Computed values

compound	symmetry	functional	result
fluorite-type purple gold	-	DFT-r2SCAN	elastic tensor component C11 161 GPa; elastic tensor component C12 98.4 GPa; elastic tensor component C44 52.5 GPa
LaCo2Zn3	Pmma	DFT-r2SCAN	average volume per atom 16.6 Å3/atom
calcium lanthanum palladium silicide (CaLaPd₄Si₄)	P4/mmm	DFT-r2SCAN	Ca-site Vzz -0.74 ×10²¹ V/m²; η of the EFG at Ca 0.00; absolute value of the nuclear quadrupole coupling constant of calcium 0.730 MHz; highest NQR transition frequency for Ca 0.156 MHz; La-site Vzz 0.91 ×10²¹ V/m²; η of the EFG at La 0.00
calcium pyroselenite	Pbcn	DFT-r2SCAN	Pugh's ratio B/G 2.28; P-wave velocity VP 4.50 km/s; transverse sound velocity 2.37 km/s; mean sound velocity vm 2.65 km/s; ΘD 310 K; lower limit of lattice thermal conductivity 0.80 W/mK
copper manganese indium sulfide (CuMnIn₄S₈)	R3m	DFT-r2SCAN	Cu-site Vzz -0.15 ×10²¹ V/m²; η of the EFG at Cu 0.00; absolute value of the nuclear quadrupole coupling constant of copper 0.777 MHz; highest NQR transition frequency for Cu 0.388 MHz; Mn-site Vzz 0.76 ×10²¹ V/m²; η of the EFG at Mn 0.00
barium strontium copper oxide (BaSrCuO₃)	C2/m	r2SCAN+U	energy above the hull (EAH) 7 meV atom⁻¹; density 5.92 g/cm3
thallium terbium thulium selenide (Tl₃TbTm₂Se₆)	C2/m	r2SCAN+rVV10	electron DOS effective mass 2.4 mₑ; conduction band effective density of states Nc at 300 K 9.4e+19 cm⁻³; energy difference between the first and second conduction bands 0.04 eV; hole mass 0.28 mₑ; density of states effective mass of holes 0.31 mₑ; effective density of states at the valence band edge at 300 K 4.4e+18 cm⁻³
Sr10Nb5O14N5	C2/m	DFT-r2SCAN	average Bader volume of Sr 17.2 Å³; average Bader volume of Nb 10.6 Å³; average Bader volume of O 15.6 Å³; average Bader volume of N 14.0 Å³
Pd2ScO4	I41/a	DFT-r2SCAN	imaginary part of the interband dielectric function at 3 eV 6.9; imaginary part of the interband dielectric function at 5 eV 4.5
thallium copper fluoride (TlCu₄F₇)	Immm	DFT-HSE06	theoretical spin-resolved band gap (one channel) 4.17 eV
BaCu2Zn3	Cmcm	DFT-r2SCAN	minimum Cu–Zn interatomic distance 2.51 Å; minimum Ba–Zn interatomic distance 3.30 Å
intermetallic CoNiRh	Imm2	DFT-r2SCAN	unscreened Drude ħω_p 6.09 eV; smallest principal Drude plasma energy ħω_p 5.58 eV; −ε1/ε2 at 633 nm 0.51; solar-weighted absorptance of an optically thick sample 27 %; visible light transmittance of a 10 nm film 15 %; bandwidth of hyperbolic dispersion 0.00 eV